silicon carbide in P6$_{3}$mc, Ta_Si at the Si core of the vacancy-type Frank partial dislocation, 4H polytype, Burgers vector 1/4[0001], line along ⟨11-20⟩, fault plane (0001), lowest core structure found, one defect per 12.3 Å of line / HSE06 on r²SCAN geometries (remark: the same calculation in r2SCAN missed its lab check in Si) / binding energy to the dislocation in charge state +1 (positive = attractive): 1.25 eV / binding energy to the dislocation in charge state 0 (positive = attractive): 1.80 eV
silicon in Fd-3m, Ni_i at the core of the vacancy-type Frank partial dislocation, Burgers vector 1/3⟨111⟩, line along ⟨110⟩, fault plane (111), core structure: 5/7 ring, with every atom fourfold, one defect per 15.4 Å of line / dielectric-dependent r²SCAN hybrid on r²SCAN geometries (remark: the same calculation in r2SCAN missed its lab check) / binding energy to the dislocation in charge state 0 (positive = attractive): 0.68 eV